Simulation summary

According to r2SCAN, Si substituting for C in Ta2CN [P-6m2] (1 in 8) has a lattice parameter a of 3.019 Å, a c lattice constant of 11.62 Å, an average nearest-neighbor distance at the 6-coordinate dopant site of 2.396 Å and a relative variation of the volume per atom of 3.178 %. According to PBEsol, the (110) Ge2 S1 Te1 surface [P21/m, monoclinic] (t_film = 6.6 Å) has an E_vac − E_VBM of 5.06 eV. According to TASK, a neutral cesium interstitial (Cs_i) in Cs1 I1 O6 Pd1 [P312, trigonal] (27 atoms/cell) has a cell spin magnetic moment of 1.001 μB and a highest spin moment of any atom of 0.276 μB. At the r2SCAN level, the (11-20) C1 N3 Ta2 V2 surface [P3m1, trigonal] (t_film = 6.2 Å) shows an average nearest-neighbour interatomic distance of 1.917 Å, a height difference between the highest and lowest nuclei in the film of 4.833 Å and a smallest interatomic separation of 1.745 Å. At the rMS-RPBEl level, the (100) surface of HfNbSn [I4/mmm] (4.0 Å film) shows an average DOS within approximately ±0.2 eV of the Fermi level of 1.259 states/eV per atom. At the HSE06 level, Co1 Ga3 Hf3 [C2/m, monoclinic] (remark: doubtful: it includes the strain energy of another functional's geometry) shows a formation energy per atom of -0.45 eV atom⁻¹. According to PBEsol, the (001) cobalt diselenide surface [Fd-3m, cubic] (t_film = 4.8 Å) has an average nearest-neighbour interatomic distance of 2.242 Å, a height difference between the highest and lowest nuclei in the film of 3.084 Å and a smallest interatomic separation of 2.218 Å. At the r2SCAN level, Ag3 In7 Sn2 [P3m1, trigonal] shows an average DOS within approximately ±0.4 eV of the Fermi level of 0.367 states/eV per atom. At the DD-RSH-CAM level, a neutral Zr-on-Hf antisite in Hf2ZrTiO8 [C2/m] (36-atom cell) shows a calculated largest spacing between adjacent energy levels near the Fermi level of 5.252 eV and a calculated occupied-unoccupied gap of 5.252 eV. According to HISS, the (110) half-Heusler HfRuSb surface (t_film = 13.2 Å) (remark: doubtful: it includes the strain energy of another functional's geometry) has a surface energy γ of 1.54 J m-2. According to MACE-MPA-0 (machine-learned potential), As3 La5 P1 Sb1 [Cm, monoclinic] has a bulk modulus B0 of 60 GPa. At the PET-OMAD-S (machine-learned potential) level, Ba1 Ge1 Te3 [P-1, triclinic] shows a θD from the mean sound velocity of 107.8 K. At the BLYP level, Li substituting for Cu in a sheet of CuGeO3 (1 in 6) shows an E_vac − E_VBM of 6.24 eV. At the HSE06 level, phosphorus replacing oxygen (PO) in H1 La1 O1 [F-43m, cubic] (1 in every 8 substituted) shows a calculated largest spacing between adjacent energy levels near the Fermi level of 2.693 eV, a calculated occupied-unoccupied gap of 0.000 eV, a cell spin magnetic moment of 1 μB and a highest spin moment of any atom of 0.449 μB. At the r2SCAN level, the (101) Br2 Cl4 Rb2 Ti1 surface [I4/mmm, tetragonal] (t_film = 11.7 Å) shows an E_vac − E_VBM of 6.68 eV. According to PBEsol, antimony replacing germanium (SbGe) in Ge1 Mg1 O6 Sc2 [R3, rhombohedral] (25% Sb doping) has a calculated largest spacing between adjacent energy levels near the Fermi level of 2.686 eV and a calculated occupied-unoccupied gap of 0.192 eV. According to vdW-DF-cx, Na2BiInSe4 [P2/m] (remark: doubtful: it includes the strain energy of another functional's geometry) has a formation energy per atom of -0.85 eV atom⁻¹. According to PBEsol, antimony replacing tellurium (SbTe) (site 2 of 5) in Cd2 Pb5 Se2 Te5 [Cm, monoclinic] (1 in every 15 substituted) has a calculated occupied-unoccupied gap of 0.000 eV. At the HSE06 level, the (010) Ag2 Ge1 Hg1 Se1 Te3 surface [Cm, monoclinic] (t_film = 13.3 Å) (remark: doubtful: it includes the strain energy of another functional's geometry) shows a surface energy γ of 0.28 J m-2. According to HSE06, the (11-20) K1 Lu1 O2 surface [R-3m, rhombohedral] (t_film = 10.1 Å) has an E_vac − E_VBM of 4.45 eV. At the rVV10 level, chlorine replacing sulfur (ClS) (next to 3 Hf) in Hf1 Pt2 S2 Se4 [P3m1, trigonal] (1 in every 8 substituted) shows a substitution energy of 0.07 eV. At the PBEsol level, gallium replacing arsenic (GaAs) in As1 Pd5 Sc1 [P4/mmm, tetragonal] (1 in every 4 substituted) shows an average DOS within approximately ±0.4 eV of the Fermi level of 0.191 states/eV per atom. At the N12 level, the (100) Cu4 Hf1 Zn4 surface [I4/mmm, tetragonal] (t_film = 8.4 Å) shows a WF of 4.18 eV. At the PBEsol level, a neutral iridium monovacancy (VIr) (4-fold site) in Ir6 Sc1 Si4 [P-6m2, hexagonal] (33 atoms/cell) shows an average DOS within approximately ±0.4 eV of the Fermi level of 0.346 states/eV per atom. According to HISS, the (001) surface of Ba2TaO4 [I4/mmm] (13.3 Å film) has a calculated band gap of 0.00 eV. At the SOGGA level, PuNi5 [P6/mmm] shows an average DOS within approximately ±0.4 eV of the Fermi level of 1.908 states/eV per atom, a spin polarization near EF of 71.12 % and a highest spin moment of any atom of 4.772 μB. According to PBEsol, Hg1 La4 Mg2 Sn1 [Pmmm, orthorhombic] has a θD from the mean sound velocity of 187.0 K. At the r2SCAN level, a neutral Ti-on-Ni antisite in Ti3MoNi2 [P4/mmm] (24-atom cell) shows a mean outward displacement of first-shell atoms from the defect site of 0.024 Å and a maximum change in position of a host atom of 0.075 Å. At the r2SCAN level, the (001) Cs1 Se2 V1 surface [C2/c, monoclinic] (t_film = 10.6 Å) shows an electron affinity χ of 3.93 eV. At the r2SCAN level, silver replacing gold (AgAu) (site 4 of 4) in Au9 Cu1 In2 [P4/mmm, tetragonal] (1 in every 18 substituted) shows an average DOS within approximately ±0.4 eV of the Fermi level of 0.302 states/eV per atom. At the PET-MAD-S 1.6 (machine-learned potential) level, Sc4BiTe3 [Cmmm] shows a bulk modulus B0 of 62 GPa. At the PBEsol level, Mg5 Pt1 Rh4 [P4/mmm, tetragonal] shows a mean atomic volume of 14.7 Å^3/atom.